Computed values

DFT-r2SCAN predicts that the point defect Tc_Si in 4H-SiC (4H polytype, charge -1, on the Si site with 4 C at 1.89 to 1.90 Å, atom: Si with 4 C at 1.83 to 1.90 Å, 3.1 Å from the defect) has a Bader charge of Si (ground state) of 2.74 e and a change in the Bader charge of Si (from the perfect crystal) of 0.00 e.